Calculated properties

crystal & system & method & remark & result \\
\hline
amorphous InGaO_x (In/Ga = 1/1) & O atom (bonded to 2 In and 1 Ga; 3.05 Å from the defect) at an O vacancy (charge 0; the missing O was bonded to 1 In and 2 Ga; nearest metals Ga at 1.4 Å, In at 1.9 Å, Ga at 2.2 Å, In at 3.6 Å and Ga at 3.7 Å) & LAK on r²SCAN geometries & such values missed their lab check; a learned potential made the glass & quadrupole coupling C_Q of ¹⁷O 1.95 MHz \\
polar orthorhombic (Pca21) Hf₀.₅Zr₀.₅O₂ with Sc on 12.5% of the cation sites and compensating vacancies on 3.12% of the O sites & uniform switching through the tetragonal structure, (001) film, ε_biax = -2%, one quasirandom Hf₁₄Zr₁₄Sc₄O₆₂ cell & r²SCAN+rVV10 & the polar phase is strongly distorted & volume per cation site (at the transition state) 32.42 Å³; calculated band gap (at the transition state) 4.29 eV \\
first TS of acid hydrolysis of the Al–P bond of AlCl₂(H₂O)–PH₂ (AlP cluster model) with H₃O⁺ in aqueous solution & 3 further explicit waters, etchant at 1 mol/L, hydrolysis; at this point: H transfer & ωB97M-V/SMD//B3LYP-D4 & - & Al-P Wiberg bond order (bond to the leaving group) 0.73; intrinsic atomic orbital charge on the central Al 1.07 e; intrinsic atomic orbital charge on the leaving P -0.09 e \\
4H-carborundum & defect pair of a silicon-on-carbon antisite defect and substitutional vanadium on the silicon site, 4H polytype, charge 0, spin 1/2, on the quasi-cubic site of C and the quasi-cubic site of Si, about C1 symmetry, nucleus: Si with 4 C at 1.86 to 1.94 Å, 2.67 Å from the atom with the most spin & HSE06 & the isotropic part lacks core polarization & principal ²⁹Si hyperfine value (smallest in size) -19.5 MHz; principal ²⁹Si hyperfine value (middle in size) -20.5 MHz; principal ²⁹Si hyperfine value (largest in size) -22.7 MHz \\
α-cristobalite SiO₂(101) surface with 4.9 single silanol groups per nm² & band of the torsion of OH bonded to Si (mixed with the bend of OH bonded to Hf; the higher in wavenumber of 2 such; one mode per cell) at the reacting site before the step O-Hf(C5H5)(OH)2* + H2O → O-Hf(OH)3* + CpH (earlier: HfCp(NMe2)3 binds at O-H and loses NMe2 as HNMe2, then H2O replaces the grafted group's NMe2 with OH, releasing HNMe2 (twice)), A_cell = 1.6 nm² & rev-vdW-DF2 & not checked against measurements & infrared intensity (per cell, field normal to the surface) 0.4 km/mol \\
α-AlF3(01-12) at its fivefold site & ligand transfer F* + SiBr4 → Br* + SiFBr3, which hands Br to a top Al atom (originally bonded to 5 F), 1.92 nm² cell & RPBE//r²SCAN+rVV10 & r2SCAN+rVV10 missed its lab check on barriers & activation barrier (from the start of the path) 0.86 eV; transition-state energy (relative to the separated reactants) 1.24 eV; reverse barrier (from the adsorbed products) 0.04 eV \\
amorphous InGaZnO_x (In/Ga/Zn molar ratio 2/1/1) & Zn atom (bonded to 4 O; 3.36 Å from the defect) at an O vacancy holding one H (charge -1; as H on metal; the missing O was bonded to 1 Ga and 2 Zn; nearest metals Zn at 1.6 Å, Ga at 1.6 Å, Zn at 2.6 Å, Zn at 2.7 Å and Zn at 3.4 Å) & HSE06 on r²SCAN geometries & such values missed their lab check; a learned potential made the glass; it may ionize in a larger cell; metals trap two of the electrons, and in HSE06 such forms are almost never as stable as charge +1 & quadrupole coupling C_Q of ⁶⁷Zn -10.1 MHz \\
bare InP(110) & surface P atom (bonded to 3 In, and to Mo of the adsorbate; 0.3 Å below the adsorbate-free surface's top heavy atom) beside intact adsorbed MoO2Cl2, coverage 0.68 per nm² & r²SCAN+rVV10 & - & shortest bond length P-In 2.55 Å; longest bond length P-In 2.57 Å; bond length P-Mo (to the adsorbate) 2.56 Å \\
amorphous InGaZnO4 with 6.9 OH per nm² & band of the scissor of SiH2 bonded to N and O (mixed with the C-C stretch of CH3 bonded to C; one mode per cell) at the reacting site before the step O-SiH2(NEt2)* + H2O → O-SiH2(OH)* + HNEt2 (earlier: SiH2(NEt2)2 binds at O-H and loses NEt2 as HNEt2), 1.2 nm² cell & rev-vdW-DF2 & not checked against measurements; one small patch, and a learned potential made the glass & infrared intensity (per cell, field normal to the surface) 12 km/mol \\
4H-SiC (P63mc) with V on 2.78% of the C sites (1.3×10²¹ cm⁻³) & periodic array of neutral dopants, site beside 4 Si (hexagonal), at the undoped r2SCAN lattice, site symmetry m, no spin-orbit coupling & LAK on r²SCAN geometries & not checked against measurements; another form is close in energy, and other methods may prefer it & dopant scattering potential for electrons (rms matrix element times cell volume, between states 0.79 Å⁻¹ apart and 0.40 eV from the band edge) 120 eV Å³ \\
AlAs (F-43m) with Zn on 6.25% of the Al sites (1.4×10²¹ cm⁻³) & periodic array of neutral dopants, at the undoped r2SCAN lattice, no spin-orbit coupling & HSE06 on r²SCAN geometries & not checked against measurements & Fermi level below the valence band edge (undoped host with as many holes in jellium) 0.241 eV \\
[Ba(C₂H₃O₂)(H₂O)₈]+ (solvent: water) & tricapped trigonal prismatic, singlet, ligand bound by 1 carboxyl O; ligand, in any protonation state: acetate & ωB97M-V/SMD//B3LYP-D4 with no outer waters & - & intrinsic atomic orbital charge on Ba 1.82 e; intrinsic atomic orbital charge on the acetate ligand -0.83 e; mean intrinsic atomic orbital charge per water ligand 0.00 e; intrinsic atomic orbital charge on the most positive H 0.422 e \\